First-principles data

crystal & space group & case & method & remark & surface energy σ [J/m^2] \\
\hline
MgZn5Se4Te2 & P31m & (10-10) surface, 12.4 Å film & TM & doubtful: it includes the strain energy of another functional's geometry & 0.34 \\
PdZr6Te2(10-10) surface & P-62m, No. 189 & 13.3 Å film & DFT (PBEsol) & - & 1.45 \\
Sn6In5(110) surface & C2/m, No. 12 & 5.4 Å film & hybrid DFT (HSE06) & doubtful: it includes the strain energy of another functional's geometry & 0.31 \\
Cu2USr2S5(010) surface & C2/m, No. 12 & 5.9 Å film & PET-OMat-S+D3(BJ) (machine-learned potential) & - & 1.11 \\
TiWO4(001) surface & P21, No. 4 & 5.1 Å film & hybrid DFT (HSE06) & doubtful: it includes the strain energy of another functional's geometry & 1.19 \\
NbV5W4 & P4/mmm & (101) surface, 12.0 Å film & BLYP & doubtful: it includes the strain energy of another functional's geometry & 2.56 \\
Co4FeMn5(110) surface & P4/mmm, No. 123 & 4.0 Å film & MEAM (force field) & - & 1.56 \\
Al3Pt2Rh(110) surface & P4/mmm, No. 123 & 6.2 Å film & optB86b-vdW & doubtful: it includes the strain energy of another functional's geometry & 1.71 \\